- reaction [Cd(C<sub>2</sub>H<sub>5</sub>O<sub>7</sub>P<sub>2</sub>)(H<sub>2</sub>O)<sub>4</sub>]⁻(aq) ⇌ [Cd(C<sub>2</sub>H<sub>4</sub>O<sub>7</sub>P<sub>2</sub>)(H<sub>2</sub>O)<sub>4</sub>]²⁻(aq) + H⁺(aq), ligand, in any protonation state: 1-hydroxyethane-1,1-diphosphonate: PBE0-D3(BJ)/SMD//B3LYP-D4 with 12 explicit outer waters (remark: the same calculation in ωB97M-V/SMD missed its lab check; the method's mean absolute error on like measurements is 2.2 log units) pKa (25 °C) 8.0
- CH<sub>2</sub>CHCH<sub>2</sub> adsorbed on the (100) facet of NiAl with Al as the terminating layer: RPBE//rev-vdW-DF2 (remark: the same calculation in rev-vdW-DF2 missed its lab check) formation energy referenced to gas-phase CH<sub>4</sub> and H<sub>2</sub> 2.30 eV
- amorphous In-Ga-Zn oxide (In:Ga:Zn = 10:1:1), In atom (bonded to 6 O; 3.72 Å from the defect) at an O vacancy holding two H (charge +2; as one H on metal and a hydroxyl; the missing O was bonded to 2 Ga and 1 Zn; nearest metals Ga at 1.8 Å, Zn at 1.9 Å, Ga at 2.8 Å, Ga at 3.2 Å and In at 3.5 Å): LAK on r2SCAN geometries (remark: such values missed their lab check, which had only other elements; a learned potential made the glass) C_Q(¹¹⁵In) 179 MHz
- amorphous In-Zn oxide (In:Zn = 1:1), O atom (bonded to 3 In; to 3 In and 1 Zn without the defect; 2.84 Å from the defect) at an O vacancy (charge +2; the missing O was bonded to 2 In and 2 Zn; nearest metals In at 2.1 Å, In at 2.2 Å, Zn at 2.4 Å, Zn at 2.7 Å and Zn at 3.3 Å): LAK on r2SCAN geometries (remark: such values missed their lab check; a learned potential made the glass; the sign means little, as η is near 1) nuclear quadrupole coupling constant C_Q of ¹⁷O 2.20 MHz
- In-Ga-Zn oxide (amorphous, 1:2:1 metal atomic ratio), Ga atom (bonded to 5 O at 1.84 to 2.06 Å), defect-free, melt-quenched sample 7: r2SCAN with semicore states (remark: such values missed their lab check; a learned potential made the glass) ⁷¹Ga C_Q -14.4 MHz
- amorphous HfO<sub>2</sub> bearing 6.7 OH groups per square nanometer, Si atom (bonded to 2 C and 2 Cl, and to O of the surface) of intact adsorbed SiMe2Cl2, θ = 0.84 nm⁻²: r2SCAN ΔSCF on r2SCAN+rVV10 geometries (remark: not checked against measurements; one small patch, and a learned potential made the glass; at best metastable, as a reacted form is lower; a bond of the surface opens) core-level Si 2p3/2 binding-energy shift (relative to Si bonded to 2 C and 2 Cl in gaseous SiMe2Cl2) -1.69 eV, initial-state part of the Si 2p3/2 shift (relative to Si bonded to 2 C and 2 Cl in gaseous SiMe2Cl2) -0.52 eV, final-state (screening) part of the Si 2p3/2 shift (relative to Si bonded to 2 C and 2 Cl in gaseous SiMe2Cl2) -1.17 eV
- pristine p(2×2)-reconstructed Ge(100) with buckled dimers, C atom (bonded to 2 H and C, and to Ge of the surface; one of 2 alike) of intact adsorbed C2H4, θ = 0.78 nm⁻²: HSE06 ΔSCF on r2SCAN+rVV10 geometries BE(C 1s) relative to E<sub>vac</sub> of the surface prior to adsorption (single-line experimental calibration) 288.54 eV
- solid MgF<sub>2</sub> (P42/mnm), etch reaction MgF2(s) + 2 iPrOH(g) → Mg(OiPr)2(g) + 2 HF(g): rev-vdW-DF2//r2SCAN+rVV10 (remark: only r2SCAN+rVV10 has a lab check's verdict) ΔE<sub>overall</sub> per atom removed 5.15 eV
- SiH<sub>2</sub>I<sub>2</sub> coadsorbed with a pre-existing acetylacetonate adlayer (2.6 acac per nm²) on a Co/Si-terminated CoSi(100) slab, 1.56 nm² cell, acac: acetylacetonate: optB88-vdW//rev-vdW-DF2 (remark: the same calculation in rev-vdW-DF2 missed its lab check on clean surfaces; it may split as it lands; an adsorbate has partly split; an adsorbed state may be short-lived; the clean surface's cell may differ in width) weakening of adsorption relative to the clean surface (positive if weaker) 1.12 eV
- alpha-Al<sub>2</sub>O<sub>3</sub> (R-3c), Ca<sub>Al</sub>-C<sub>O</sub> pair, charge state -1, total spin 1, approximate point group C1: r2SCAN on HSE06 geometries (remark: such values missed their lab check; not corrected for spin contamination; values under 150 MHz may be the supercell's) D<sub>SS</sub> 23127 MHz, magnitude of the zero-field splitting parameter E (spin-spin contribution only) 108 MHz
- O-covered Ir(111) (0.25 ML, fcc sites, 2×2), surface Ir atom (bonded to 9 Ir, and to 2 C of the adsorbate; 1.0 Å below the adsorbate-free surface's top heavy atom) beside intact adsorbed CpH, θ = 0.98 nm⁻²: r2SCAN ΔSCF on r2SCAN+rVV10 geometries (remark: its lab check passed, but had no case like this; a bond of the surface opens) BE(Ir 4f7/2) relative to the Fermi edge with single-line experimental calibration 60.48 eV, Ir 4f7/2 core-level shift with respect to the substrate line -0.33 eV, initial-state part of BE(Ir 4f7/2) − BE(substrate Ir 4f7/2) -0.51 eV, final-state (screening) contribution to the Ir 4f7/2 binding energy shift from the substrate line 0.18 eV
- parallel bilayer of CdI2-type ZnCl2 on GaS in AbbA CaB stacking, stacking listed bottom to top, anions in uppercase, layers strained to a common in-plane lattice constant: rev-vdW-DF2 with spin-orbit coupling (remark: not checked against measurements) valence-band maximum (VBM) energy referenced to the upper vacuum level, at a fraction 0.27 of the path from Γ to K -6.350 eV, layer-resolved VBM weight (layer 1, numbered bottom to top) 96 %, layer-resolved VBM weight (layer 2, numbered bottom to top) 4 %, conduction band minimum at Γ relative to the top vacuum level -3.876 eV, contribution of layer 1 from the bottom to the conduction band minimum 76 %, contribution of layer 2 from the bottom to the conduction band minimum 24 %
- elementary step CH<sub>3</sub>OH* → CH<sub>2</sub>OH* + H* on CH<sub>2</sub>CHCH<sub>2</sub>-covered Mo(321) with 2.7 preadsorbed CH<sub>2</sub>CHCH<sub>2</sub> per nm², lateral cell area: 1.11 nm²: rev-vdW-DF2 (remark: the layer rearranges into a higher form than its reference, and a lower one may exist) transition-state C–H bond length for the bond being broken 1.45 Å, ν<sub>imag</sub> of the transition state (magnitude, slab frozen) 997 cm⁻¹, q<sub>ads</sub>(TS), net Bader charge -0.38 e, ΔZPE‡ (forward) -0.16 eV
- Ni2Si (Pnma), Ge migration by the interstitial mechanism, axes b < a < c: DFT-r2SCAN Bader charge of Ge in the lowest-energy configuration 0.21 e, Ge magnetic moment in the lowest-energy configuration 0 μB, defect relaxation volume in the ground state 21.0 Å^3, shortest Ge–Ni interatomic distance in the most stable configuration 2.32 Å, shortest Ge–Si interatomic distance in the most stable configuration 2.73 Å
- ZnEt2 adsorbed on fluorinated MgO(111), with 13.1 bridging F per nm², intact molecule, surface coverage 1.09 nm^-2: HSE06-D3//r2SCAN+rVV10 (remark: not checked against measurements) E<sub>ad</sub> (negative values indicate attraction to the surface) -0.62 eV
- HfZrO4 (Pc), La on Zr's site next to a vacancy of O, polar orthorhombic phase, Hf and Zr in alternate (001) planes, charge +1, on the O site with 2 Zr at 2.04 to 2.16 Å and 1 Hf at 2.13 Å, atom: Hf with 6 O at 2.02 to 2.15 Å, 2.4 Å from the defect: PBEsol ΔSCF on r2SCAN geometries (remark: such values missed their lab check, which had only other elements; the frozen core may make Hf's shifts 10 to 20% too large) Hf 4f core-level shift relative to the perfect crystal 0.17 eV
- Hf (P6<sub>3</sub>/mmc), beryllium diffusion by exchange with a vacancy, replacing hafnium, with a hafnium-site vacancy as its partner: PBEsol on r2SCAN geometries (remark: the same calculation in r2SCAN missed its lab check on differences between solutes) activation energy of diffusion with equilibrium vacancies 3.25 eV, activation energy for diffusion with a frozen-in vacancy concentration 0.89 eV
- hexagonal La2O3 (P-3m1), Al on La's site next to Ge on La's site, charge 0, spin 1/2, about C1 symmetry, nucleus: O with 5 La at 2.46 to 2.87 Å, 2.96 Å from the atom with the most spin: PBEsol on HSE06 geometries (remark: this charge is never the stable one) ¹⁷O A<sub>iso</sub> -15.1 MHz, ¹⁷O anisotropic hfi parameter (A∥ − a)/2 -8.13 MHz, C<sub>Q</sub>(¹⁷O) 0.79 MHz, Voronoi spin population of the atom 0.061 electrons
- amorphous In-Ga-Zn oxide (In:Ga:Zn = 2:1:2), In atom (bonded to 5 O; 3.30 Å from the defect) at an O vacancy holding one H (charge +1; as H on metal; the missing O was bonded to 1 In, 1 Ga and 1 Zn; nearest metals Ga at 1.7 Å, In at 2.3 Å, Zn at 2.4 Å, In at 3.3 Å and Zn at 3.3 Å): DFT-r2SCAN (remark: not checked against measurements; a learned potential made the glass; without the cell's charged background, about 0.2 eV higher per unit of positive charge; with the core hole its sign may differ) In 1s XPS binding energy shift (initial-state approximation) referenced to the mean of all In sites in the defect-free film -0.24 eV, initial-state In 1s core-level binding energy shift relative to the same atom in the defect-free structure -0.04 eV
- amorphous Ga-Zn mixed oxide with a molar Ga-to-Zn ratio of 1:2, O atom (neighbours Ga at 1.82 Å (which has 4 O), Zn at 1.94 Å (4 O), Zn at 1.96 Å (4 O)), defect-free quenched configuration #4, spectral broadening 1 eV, measured ZnO peak used as the energy calibration standard: r2SCAN with a full core hole (remark: such values missed their lab check; a learned potential made the glass) O K-edge absorption onset at a cross section of 0.25 Mb 531.89 eV, normalized first moment of the O K-edge XAS spectrum over 528–548 eV 538.65 eV, O K-edge XANES peak energy (peak 1 of 3) 534.2 eV, position of the 2nd of 3 oxygen K-edge absorption peaks 538.8 eV, E<sub>peak</sub> (O K-edge absorption, peak 3 of 3) 542.0 eV
- Sb atom inserted into amorphous Ir<sub>45</sub>Ta<sub>55</sub>, geometry-optimized from the largest cavities, site average: DFT-r2SCAN (remark: not checked against measurements; a learned potential made the glass) solution energy relative to bulk Sb 0.97 eV, E<sub>sol</sub> at the saddle point of the easiest hop, referenced to bulk Sb 2.58 eV
- amorphous In-Ga-Zn oxide (In:Ga:Zn = 2:1:3), Ga atom (bonded to 4 O at 1.83 to 1.89 Å), defect-free, quenched sample 6: LAK on r2SCAN geometries (remark: such values missed their lab check; a learned potential made the glass) ⁷¹Ga C_Q 15.8 MHz
- amorphous HfOF2, reaction Hf* + 4 F* + 3 C2H6(g) → Hf vacancy + HfF(C2H5)3(g) + 3 HF(g) at a top Hf atom (originally bonded to 6 F), 1.39 nm² cell: RPBE//r2SCAN+rVV10 (remark: r2SCAN+rVV10 missed its lab check on which materials etch; one site of one small amorphous model) ΔE<sub>overall</sub> per atom removed 8.24 eV
- IrO<sub>2</sub> (iridium oxide) (P4<sub>2</sub>/mnm), V_Ir–Ar complex, Ar coordinated by 6 O: RPBE on rescaled r2SCAN geometries (remark: not checked against measurements) interstitial Ar–vacancy binding energy without zero-point correction (positive = attractive) 4.17 eV, vacancy trap binding energy for the argon interstitial (attraction positive, r2SCAN ZPVE included) 4.18 eV
- gaseous AgCl, name: silver monochloride: binary-encounter-Bethe (BEB) theory on G0W0 levels//ωB97X-D3(BJ) (remark: not checked against measurements) k<sub>ion</sub> (Maxwellian electrons, k<sub>BT</sub> = 2 eV) 3.6e-16 m³/s, k<sub>ion</sub> (Maxwellian electrons, k<sub>BT</sub> = 3 eV) 2.7e-15 m³/s, k<sub>ion</sub> (Maxwellian electrons, k<sub>BT</sub> = 5 eV) 1.6e-14 m³/s, k<sub>ion</sub> (Maxwellian electrons, k<sub>BT</sub> = 10 eV) 7.5e-14 m³/s
- amorphous Ga2O3, Ga atom (bonded to 4 O at 1.80 to 1.85 Å) (the higher in coupling of 2 such), defect-free, quenched sample 6: LAK on r2SCAN geometries (remark: such values missed their lab check; a learned potential made the glass) ⁷¹Ga C_Q 13.0 MHz
- Ta (Im-3m), W solute substituting for Ta at the 71° mixed dislocation with Burgers vector 1/2⟨111⟩, 1/2⟨111⟩(110) slip system, dislocation line along ⟨111⟩, one defect every 8.5 Å along the dislocation: r2SCAN on PBEsol geometries (remark: this method missed its lab check) segregation energy to the dislocation, sign chosen so that positive means attraction 0.09 eV
- F-43m ZnSe host with chlorine incorporated at 3.12% of the selenium lattice positions (6.9×10²⁰ cm⁻³), neutral dopants arranged periodically, fixed undoped r2SCAN cell, without spin-orbit interaction: LAK on r2SCAN geometries (remark: not checked against measurements; the sampled k-points may miss some valleys) E<sub>F</sub> − E<sub>C</sub> (undoped host with the same number of electrons in jellium) 1.074 eV
- body-centered cubic Nb, helium diffusing interstitially, path: the lowest for long-range travel: RPBE (remark: an unconfirmed saddle; the same calculation in PBEsol missed its lab check) lowest principal component of the activation elastic dipole tensor, transition state minus the orientation average of the ground state (positive if the crystal expands) 0.2 eV, middle principal value of the elastic dipole difference between the transition state and the orientational average of the ground state, positive for expansion 0.3 eV, highest principal value of the activation elastic dipole tensor (saddle point minus orientation-averaged ground state, positive for expansion) 0.7 eV
- product complex for the gas-phase ligand-exchange reaction IrF<sub>6</sub> + Ga(CH<sub>3</sub>)<sub>3</sub> → Ir(CH<sub>3</sub>)F<sub>5</sub> + Ga(CH<sub>3</sub>)<sub>2</sub>F, quartet state: r2SCAN-D4//ωB97X-D3(BJ) (remark: not checked against measurements; strong spin-orbit coupling is left out) H − H(separated reactants) at 298 K -284.2 kJ mol⁻¹
- amorphous In-Ga mixed oxide with a molar In-to-Ga ratio of 3:1, Ga atom (with a share of the trapped electrons; neighbours O at 1.88, 1.88 and 1.93 Å; nearest metal Ga at 2.56 Å; 1.51 Å from the defect) at an O vacancy (charge 0; the missing O was bonded to 2 In and 2 Ga; nearest metals Ga at 1.5 Å, Ga at 1.7 Å, In at 2.5 Å, In at 2.7 Å and In at 3.6 Å): DFT-r2SCAN (remark: a learned potential made the glass) defect-induced increase in the s-electron population of the atom's sphere 0.09
- Al(CH<sub>3</sub>)<sub>2</sub>Cl + SiH<sub>2</sub>I<sub>2</sub> → Al(CH<sub>3</sub>)ClI + SiH<sub>2</sub>ICH<sub>3</sub> (gas-phase ligand exchange): ωB97M-V//ωB97X-D3(BJ) (remark: not checked against measurements) activation enthalpy ΔH‡ at 298 K for the singlet pathway from isolated reactants 81.8 kJ mol⁻¹